Simulation summary

crystal; symmetry; case; method; result
NbTiC2; P4/mmm; -; DFT-PBE; "near-Fermi-level density of states (DOS, window half-width ≈ 0.2 eV) 0.326 states/eV per atom; mean Fermi speed 6.319 10⁵ m/s; intraband plasma frequency ωp (isotropic average) 5.842 eV; ab-plane unscreened plasma frequency 5.792 eV; unscreened plasma frequency along c 5.942 eV; ρ × λ (directional average) 9.679 10⁻¹⁶ Ω m²"
trigonal ordered Ge₁.₅Si₁.₅C; P3m1, no. 156; -; DFT-PBE; near-Fermi-level density of states (DOS, window half-width ≈ 0.2 eV) 0.194 states/eV per atom
trigonal MoHfCN; P3m1, no. 156; +4.5% [11-20]/[0001] shear strain; optB88-vdW; "near-Fermi-level density of states (DOS, window half-width ≈ 0.2 eV) 0.373 states/eV per atom; mean Fermi speed 3.808 10⁵ m/s"
trigonal Ni₂Pd₅Co₃; P3m1, no. 156; 5 GPa; DFT-PBE; "near-Fermi-level density of states (DOS, window half-width ≈ 0.2 eV) 1.319 states/eV per atom; spin polarization around the Fermi energy -67.28 %; maximum atom-resolved spin moment 1.994 μ_B"